Calculated properties

When WMoSe2Te2 [P-6m2] (+1% biaxial strain in the (0001) plane, other dimensions held) is calculated with rev-vdW-DF2, the average nearest-neighbour interatomic distance is 2.647 Å, the shortest center-to-vertex distance in the Se coordination polyhedron is 2.577 Å and the distance from Se to its farthest first-shell neighbor is 2.577 Å. When Ge5SiN8 [I-4] is calculated with rev-vdW-DF2, the formation enthalpy is -0.2 eV atom⁻¹. When manganese nickel copper antimonide (Mn2NiCuSb2) [R3m] is calculated with RPBE (remark: doubtful: it includes the strain energy of another functional's geometry), the formation enthalpy is -0.1 eV atom⁻¹. When BiAsN2F2 [C2/c] (+4.5% shear strain between [001] and [010]) is calculated with PBE+D3(BJ) (remark: doubtful: the k-points may have missed a band edge, or a crossing of bands), the effective mass of electrons is 0.83 m₀.